Computed values

r²SCAN gives La5InSn2 in I4/mcm an avg. Bader vol. (La) of 28.1 Å^3, an avg. Bader vol. (In) of 37.1 Å^3 and an avg. Bader vol. (Sn) of 43.5 Å^3.

r²SCAN gives ZnCuPtMn in #216 an avg. Bader vol. (Mn) of 11.2 Å^3, an avg. Bader vol. (Pt) of 20.1 Å^3, an avg. Bader vol. (Cu) of 11.8 Å^3 and an avg. Bader vol. (Zn) of 11.5 Å^3.